First-principles data

Crystal; System; Method; Remark; Result
hydrogenated amorphous carbon with 36 atomic percent hydrogen (simulated as C96H54); one Kr atom, at one cell's bottleneck, in a ring of 17 C atoms, centred 1.51 Å from the nearest atom of the undisturbed glass, closest contact Kr to H 2.21 Å; r2SCAN+rVV10; the glass is a bond-switching model; "length of the hop over the barrier 5.1 Å; largest net move of an atom of the glass in the hop over the barrier 1.3 Å; barrier of that single hop from its shallower side (at coarser settings) 1.55 eV; barrier of that single hop from its deeper side (at coarser settings) 2.28 eV"
clean Ru(10-10); -; PBEsol on r2SCAN+rVV10 geometries; -; work function 4.86 eV
a free-standing (111) film of 5 cation layers cut from polar orthorhombic (Pca21) HfO2; polar axis c, in-plane lattice relaxed, with areas as cut, with 1 × (OH⁻ added on the positive face and H⁺ added on the negative face) per 45 Å² cell; one-shot HSE06 on r2SCAN+rVV10 orbitals and geometries; "not checked against measurements; sensitive to the arrangement of H; the k-mesh can miss a band edge"; "ionisation energy (polarization's positive face) 7.22 eV; ionisation energy (polarization's negative face) 7.18 eV; electron affinity (polarization's positive face) 1.33 eV; electron affinity (polarization's negative face) 1.29 eV; calculated band gap (counting any surface states) 5.89 eV"
the reaction Ir(CH2CHCH2)3(g) + 9 O2(g) → Ir(s) + 9 CO2(g) + 15/2 H2(g); -; r2SCAN+rVV10//rev-vdW-DF2; this method missed its lab check, putting depositions too far uphill; "electronic reaction energy -35.62 eV; reaction free energy with each gas at 1 bar (200 °C) -40.14 eV; reaction free energy with each gas at 1 bar (300 °C) -40.86 eV; reaction free energy with each gas at 1 bar (400 °C) -41.60 eV"
the gas-phase reaction HfI4 + H2O → HfI3(OH) + HI; -; r2SCAN-D4//PBE0-D3(BJ); not checked against measurements; reaction enthalpy at 298 K -5.9 kJ/mol
clean Cu(111); "bis(ethylcyclopentadienyl)ruthenium adsorbed on a full inhibitor layer of pivalic acid (bound by tBuCOOH → C5H9O2* + ½ H2; 3.4 per nm²), less one molecule per cell,, 1.48 nm² cell, gas at 10 Pa"; transition-state theory on r2SCAN+rVV10; "not checked against measurements; the inhibitors move aside, over an unknown barrier; with estimated vibrations"; log10 of the equilibrium fractional coverage by the intact molecule, ignoring reactions (250 °C) -7.3
reaction SiI3CH3* → SiI2CH3* + I* on Si-terminated ZrSi2(021) (axes c < a < b); -; RPBE//rev-vdW-DF2; the top lies below the separated reactants or products; energy of the transition state relative to the gas-phase reactant 0.58 eV
amorphous SiO2 film surface with an areal OH density of 4.1/nm²; reaction AsH3 → AsH2* + H* (with the H going to the surface's O, opening one of the surface's Si-O bonds), 1.45 nm² cell; optB88-vdW//r2SCAN+rVV10; "not checked against measurements; one patch of a glass that a learned potential made; the slab has a lower form"; reaction energy (from the separated reactants to the adsorbed products) 0.60 eV
nitrogen incorporated in place of oxygen in the amorphous Ga2O3 network; charge +1, as N bonded to an O, with O bonded to Ga at 1.84 Å, and N bonded to Ga at 1.82 Å, Ga at 1.88 Å; r2SCAN; a learned potential made the glass; "O-N bond length 1.484 Å; highest harmonic wavenumber of the defect's atoms, with the host held 897 cm-1; Bader charge of that O -0.89 e; Bader charge of that N -0.96 e"
polar orthorhombic (Pca21) HfO2 with Si on 3.12% of the cation sites and Sn on 3.12% of the cation sites; stress-free, one quasi-random Hf30SiSnO64 cell; LDA; -; "mean static permittivity (at fixed strain) 21.9; static permittivity along the long axis a (at fixed strain) 19.0; static permittivity along b (at fixed strain) 24.1; static permittivity along the polar axis c (at fixed strain) 22.7"
gas-phase dissociative ionization e⁻ + InCl(NEtMe) → In(NEtMe)⁺ + Cl + 2 e⁻; -; r2SCAN-D4//ωB97X-D3(BJ); not checked against measurements; thermochemical threshold energy at 0 K 9.36 eV
CuAu-type In0.5Ga0.5As; niobium substituting for gallium, net spin 1 μB at charge +1 and 2 μB at charge 0; DD-r2SCAN + one-dimensional multiphonon theory with HSE06 coupling; "other routes probably dominate; depends on where the coupling is taken; such values missed their lab check badly, and real capture can be far faster"; direct multiphonon capture cross-section at 300 K (hole capture at charge 0) 3.4e-20 cm²
amorphous In-Zn-O with In:Zn = 1:1; "O atom (bonded to 3 In and 1 Zn; 3.07 Å from the defect) at an O vacancy holding two H (charge +2; as one H on metal and a hydroxyl; the missing O was bonded to 4 In; nearest metals In at 2.0 Å, In at 2.1 Å, In at 2.4 Å, In at 2.6 Å and In at 3.5 Å)"; LAK on r2SCAN geometries; "such values missed their lab check; a learned potential made the glass"; quadrupole coupling C_Q of ¹⁷O 2.70 MHz
amorphous In-Zn-O with In:Zn = 2:1; "O atom (bonded to 4 In; 3.82 Å from the defect) at an O vacancy (charge +2; the missing O was bonded to 3 In; nearest metals In at 2.2 Å, In at 2.2 Å, In at 2.8 Å, In at 3.3 Å and In at 3.6 Å)"; r2SCAN; "not checked against measurements; a learned potential made the glass; includes a lasting rearrangement of the glass; without the cell's charged background, about 0.2 eV higher per unit of positive charge; with the core hole its sign may differ"; "initial-state O 1s binding-energy shift (relative to its element's mean in the defect-free film) 0.01 eV; initial-state O 1s binding-energy shift (relative to the same atom without the defect) -0.12 eV"
sinoite (Si2N2O); missing silicon atom adjacent to a missing oxygen atom, charge -3, spin 1/2, about C1 symmetry, nucleus: Si with 3 N at 1.74 to 1.76 Å, with the most spin; HSE06; the isotropic part lacks core polarization; "isotropic ²⁹Si hyperfine coupling a -1110 MHz; axial ²⁹Si hyperfine coupling b (A∥ = a + 2b) -62.2 MHz"
amorphous silicon oxycarbide with 9% C and no H (modelled as Si42C10O64); one H2 molecule, at one cell's lowest site, centred 2.94 Å from the nearest atom of the undisturbed glass, closest contact H to O 2.59 Å; r2SCAN+rVV10; "not checked against measurements; the glass is a bond-switching model"; "solution energy (from the free gas, negative if bound) -0.13 eV; zero-point correction to the solution energy 0.06 eV"
4H-SiC; aluminum substituting for silicon, 4H polytype, charge 0, spin 1/2, on the hexagonal site of Si, about C1 symmetry, nucleus: Si with 4 C at 1.86 to 1.90 Å, 4.83 Å from the atom with the most spin; HSE06; "the cell is far too small for this state; sensitive to the k-mesh; the isotropic part lacks core polarization"; "principal ²⁹Si hyperfine value (smallest in size) 8.74 MHz; principal ²⁹Si hyperfine value (middle in size) 14.0 MHz; principal ²⁹Si hyperfine value (largest in size) 14.5 MHz"
silicon dangling bond backed by two Si and one Ge near the interface of SiO2 on Si0.5Ge0.5(001) biaxially strained to Si; 0.8 Å into the Si0.5Ge0.5 from interface 2, total charge 0, reaction: Si• + HF → Si-F + H; r2SCAN + harmonic transition-state theory; "one path at one site in one model; the released atom ends up bonded, not free; only H's modes are counted; no tunnelling; not checked against measurements"; "kinetic isotope effect on the forward rate, hydrogen over deuterium (at 125 °C) 4.4; kinetic isotope effect on the forward rate, hydrogen over deuterium (at 400 °C) 2.5; kinetic isotope effect on the reverse rate, hydrogen over deuterium (at 125 °C) 2.2; kinetic isotope effect on the reverse rate, hydrogen over deuterium (at 400 °C) 1.7"
gaseous MoF4; -; PBE0-D3(BJ); -; energy of the broken-symmetry singlet relative to the triplet 40.0 kJ/mol
gas-phase reaction Te(NEtMe)2 → TeH(NEtMe) + MeN=CHMe; -; r2SCAN-D4//PBE0-D3(BJ); not checked against measurements; activation enthalpy at 298 K (one step) 153.0 kJ/mol
[Au(NH3)4]³⁺ in aqueous solution; square planar, singlet; B3LYP-D4/C-PCM with no outer waters; -; "N-H bond length of the most positive H 1.029 Å; zero-point energy 418.5 kJ/mol; harmonic wavenumber of the symmetric stretch of the bonds to Au 542 cm-1; coordination number of Au 4"
O vacancy with added H and F near the interface of amorphous HfO2 on amorphous InGaZn4O7; 0.6 Å into the amorphous InGaZn4O7 from interface 1; TASK; "one site in one model; one charge is only metastable; the glass itself may hold the carrier; the same calculation in HSE06 missed its lab check"; transition level above valence band of amorphous InGaZn4O7 (+2/0) 2.32 eV
clean W(110); "reaction AlMe3 → C3H8Al* + H* (by C-H scission; AlMe3 = trimethylaluminium), 1.13 nm² cell, gas at 10 Pa"; transition-state theory on r2SCAN+rVV10; "this method missed its lab check on sticking probabilities; a lower path may exist; with estimated vibrations"; "log10 of the net rate per site in s⁻¹, ignoring competing reactions (150 °C) 4.5; log10 of the net rate per site in s⁻¹, ignoring competing reactions (250 °C) 4.4; log10 of the net rate per site in s⁻¹, ignoring competing reactions (350 °C) 4.4; log10 of the net rate per site in s⁻¹, ignoring competing reactions (450 °C) 4.4"
an isolated pair of neutral Se and Y atoms; lowest electronic state found, positive if the Y end is positive; scalar-relativistic r2SCAN; -; dipole moment (2.2 Å apart) 5.38 D